Computed values

Formula	Space group	System	Functional	Theoretical E$_{gap}$ [eV]
SnMnTl$_2$Br$_6$	R$\bar{3}$	-	MS0	1.89
(110)-oriented ordered Zr$_{0.8}$Ti$_{0.2}$N surface	I4/m	5.0 Å thick film	PBEsol+DMFT	0.00
In$_5$TiSc$_4$	P4/mmm	-	r2SCAN	0.00
(11$\bar{2}$0)-oriented ScKS$_2$ surface	R$\bar{3}$m	3.8 Å thick film	HISS	4.34